## amorphous HfO2 surface with 6.7 F atoms per nm², tetrakis(ethylmethylamido)hafnium adsorbed, 1.19 nm² periodic slab model
r2SCAN+rVV10 results
remark: crowded by its periodic images; one patch of a glass that a learned potential made; the slab has a lower form
change in the cell's dipole moment on adsorption (positive if its positive end points outward): 0.84 e Å
zero-point correction to the adsorption energy: 0.19 eV
harmonic entropy of adsorption (250 °C, 1 bar): -298 J/(mol K)

## bare TiN(100), reaction [C4H9S]* + ZnEt2 → Et* + [C4H9S]ZnEt (ZnEt2 = diethylzinc) at a full inhibitor layer of butanethiol (bound by BuSH → C4H9S* + ½ H2; 5.6 per nm²), 1.78 nm² cell, gas at 10 Pa
transition-state theory on rev-vdW-DF2//r2SCAN+rVV10 results
remark: not checked against measurements; from a constrained structure, not a true saddle; the products lie above the transition state; the reference layer relaxed to a lower form; the top may be a constrained point on the way into the layer; with estimated vibrations
log10 of the reaction probability per collision (250 °C): -20.9

## wurtzite-structure (B4) CoO(0001) with 5.7 bridging OH per nm², standing in for the native oxide of cobalt, reaction HfCp2Me2 → Hf(C5H5)2Me* + Me* (HfCp2Me2 = bis(cyclopentadienyl)dimethylhafnium), 1.40 nm² periodic slab model
rev-vdW-DF2//r2SCAN+rVV10 results
remark: not checked against measurements; this method nearly closes the oxide's gap
reaction energy (from the separated reactants to the adsorbed products, with the surface annealed): -1.46 eV

## bare Mo(110) surface, reaction CH3O3S* → CH3O2S* + O* at a full inhibitor layer of methanesulfonic acid (bound by MeSO3H → CH3SO3* + ½ H2; 5.9 per nm²), 1.54 nm² periodic slab model
r2SCAN+rVV10 results
S-O distance at the transition state (a bond that the reaction breaks): 1.92 Å
lower bound on the transition state's imaginary frequency: 558 cm-1
zero-point correction to the activation barrier: -0.08 eV

## bare Cu(111) surface, reaction AlEt3 → C6H14Al* + H* (by C-H scission; AlEt3 = triethylaluminium) at a full inhibitor layer of butanethiol (bound by BuSH → C4H9S* + ½ H2; 6.1 per nm²), lateral cell area 1.48 nm², under 10 Pa of gas
transition-state theory on optB88-vdW//r2SCAN+rVV10 results
remark: not checked against measurements; a surface atom is drawn up, over an unknown barrier; from a constrained structure, not a true saddle; the final products' energy is unknown; with estimated vibrations
log10 of the net rate per site in s⁻¹, ignoring competing reactions (150 °C): -26.7
log10 of the net rate per site in s⁻¹, ignoring competing reactions (250 °C): -21.8
log10 of the net rate per site in s⁻¹, ignoring competing reactions (350 °C): -18.4

## Si0.5Ge0.5(100)-(2×1), with one H on each dimer atom, reaction PH2(tBu) → PH(tBu)* + H* (PH2(tBu) = (tert-butyl)phosphine), 1.22 nm² cell
ωB97M-V//r2SCAN+rVV10 results
remark: r2SCAN+rVV10 missed its lab check on barriers; one random arrangement of the alloy
activation barrier (from the adsorbed state): 1.20 eV
transition-state energy (relative to the separated reactants): 0.73 eV

## bare W(110), bis(tert-butylimido)bis(dimethylamido)molybdenum adsorbed on a full inhibitor layer of aniline (bound by aniline → C6H6N* + ½ H2; 2.7 per nm²), less one molecule per cell,, 1.48 nm² cell
transition-state theory on rev-vdW-DF2//r2SCAN+rVV10 results
remark: not checked against measurements; with estimated vibrations
Arrhenius activation energy of molecular desorption (250 °C): 0.92 eV
log10 of the rate constant of molecular desorption in s⁻¹ (150 °C): 8.7
log10 of the rate constant of molecular desorption in s⁻¹ (250 °C): 10.8
log10 of the rate constant of molecular desorption in s⁻¹ (350 °C): 12.2

## bare cubic-phase TaN(100) with a distortion, reaction MoO2Br2 → MoOBr2* + O*, lateral cell area 1.54 nm², under 10 Pa of gas
transition-state theory on r2SCAN+rVV10 results
remark: this method missed its lab check on sticking probabilities; a higher saddle may lie on the way; a structure isn't fully relaxed; its electronic state is in doubt; other bonds change too; the ideal slab's distortion is peculiar to this cell; the product can fall back, so it assumes a further step that takes 1 s; the product is barely a minimum; the saddle may be that of another motion; with estimated vibrations
log10 of the net rate per site in s⁻¹, ignoring competing reactions (150 °C): -14.0
log10 of the net rate per site in s⁻¹, ignoring competing reactions (250 °C): -11.2
log10 of the net rate per site in s⁻¹, ignoring competing reactions (350 °C): -9.3
log10 of the net rate per site in s⁻¹, ignoring competing reactions (450 °C): -7.9

## amorphous SiO2 with 4.1 OH per nm², reaction Mo(CO)6 → Mo(CO)5* + CO at a full inhibitor layer of (dimethylamino)dimethyl(octyl)silane (bound by SiMe2(nOct)(NMe2) + H* → SiC10H23* + C2H7N; 2.8 per nm²), less one molecule per cell,, 1.45 nm² cell
r2SCAN+rVV10 results
remark: one patch of a glass that a learned potential made; the reference layer relaxed to a lower form; the slab has a lower form
reacting Mo-O distance at the transition state: 2.82 Å
reacting Mo-C distance at the transition state: 2.98 Å

## a-Al2O3 slab with 7.2 surface OH per nm², reaction O-H* + MoCl5 → O-MoCl4* + HCl at a full inhibitor layer of FC6H4NH2 (bound by FC6H4NH2 + OH* → C6H5NF* + H2O; 3.6 per nm²), 1.11 nm² periodic slab model
HSE06-D3(BJ)//r2SCAN+rVV10 results
remark: not checked against measurements; from a constrained structure, not a true saddle; one patch of a glass that a learned potential made; the adsorbed precursor is ionized, so this holds only at about one per cell; the slab has a lower form
activation barrier (from the adsorbed state): 2.17 eV

## amorphous MoO3 with an OH density of 4.1 nm⁻², as a model of native Mo oxide, reaction [C5H4N]H* + MoCl5 → [C5H4N]MoCl4* + HCl at a full inhibitor layer of pyridine (bound by pyridine → C5H4N* + H*; 2.0 per nm²), 1.46 nm² periodic slab model
HSE06-D3(BJ)//r2SCAN+rVV10 results
remark: not checked against measurements; a structure isn't fully relaxed; its electronic state is in doubt; may be too low, as electrons probably enter the slab's coarsely sampled conduction band; one patch of a glass that a learned potential made
reaction energy (from the separated reactants to the adsorbed products): -1.11 eV

## bare NiSi(010), in the setting Pnma, whose b is the shortest axis versus methylated amorphous SiO2 (a model of SiOCH), with 2.8 Si-CH3 and 1.4 OH per nm², initial uptake of tricarbonyl(2,3-dimethylbutadiene)ruthenium with no inhibitor, precursor partial pressure 10 Pa
transition-state theory on r2SCAN+rVV10 (no better than guessing on published processes) results
remark: this method missed its lab check on sticking probabilities; first steps on ideal surfaces, not a film's selectivity; one patch of a glass that a learned potential made; the limits are for a further step that takes 1 s or no time; the slab has a lower form; the slab may have a lower form; this approach missed its lab check on selectivity; uptake on SiOCH may be too low
lower limit of log10 of the uptake rate on NiSi(010) over that on SiOCH (250 °C): 12.0
lower limit of log10 of the uptake rate on NiSi(010) over that on SiOCH (350 °C): 10.9
upper limit of log10 of the uptake rate on NiSi(010) over that on SiOCH (250 °C): 13.6
upper limit of log10 of the uptake rate on NiSi(010) over that on SiOCH (350 °C): 13.5

## bare Pt(111) surface, reaction C5H4N* + H2O → pyridine + OH* at a full inhibitor layer of pyridine (bound by pyridine → C5H4N* + ½ H2; 4.2 per nm²), lateral cell area 1.67 nm², under 10 Pa of gas
transition-state theory on r2SCAN+rVV10 results
remark: this method missed its lab check on layers' densities and losses
Arrhenius activation energy of the reaction from the adsorbed state (250 °C): 1.49 eV
log10 of the prefactor of the reaction from the adsorbed state in s⁻¹ (250 °C): 10.9
log10 of the rate constant of the reaction from the adsorbed state in s⁻¹ (250 °C): -3.4
log10 of the reverse rate constant in s⁻¹ (250 °C): 9.3
Arrhenius activation energy of desorption of the gaseous product (250 °C): 0.63 eV
log10 of the prefactor of desorption of the gaseous product in s⁻¹ (250 °C): 17.6

## bare NiAl(110) surface, reaction [C4H9S]* + MoCl5 → Cl* + [C4H9S]MoCl4 at a full inhibitor layer of butanethiol (bound by BuSH → C4H9S* + ½ H2; 6.5 per nm²), less one molecule per cell,, 0.92 nm² periodic slab model
rev-vdW-DF2//r2SCAN+rVV10 results
remark: not checked against measurements; a lower path may exist; from a constrained structure, not a true saddle; the reference layer relaxed to a lower form; the top may be a constrained point on the way into the layer
transition-state energy (relative to the separated reactants): 0.21 eV

## Si(100)-(2×1), with one NH2 and one H on each dimer, and every NH2 on the same side of the row, reaction N-H* + Hf(MeCp)2Me(OMe) → N-Hf(MeCp)2(OMe)* + CH4 (Hf(MeCp)2Me(OMe) = methoxo(methyl)bis(methylcyclopentadienyl)hafnium), 1.18 nm² cell, gas at 10 Pa
transition-state theory on optB88-vdW//r2SCAN+rVV10 results
remark: r2SCAN+rVV10 missed its lab check on sticking probabilities; crowded by its periodic images
log10 of the net rate per site in s⁻¹, ignoring competing reactions (150 °C): -5.2
log10 of the net rate per site in s⁻¹, ignoring competing reactions (250 °C): -5.0
log10 of the net rate per site in s⁻¹, ignoring competing reactions (350 °C): -4.9
log10 of the net rate per site in s⁻¹, ignoring competing reactions (450 °C): -4.7

## bare Co(0001), tris(acetylacetonato)ruthenium adsorbed, 1.47 nm² cell
RPBE//r2SCAN+rVV10 results
remark: not checked against measurements; crowded by its periodic images; the adsorbed molecule has a nearly broken bond
molecular adsorption energy (negative if bound): 2.09 eV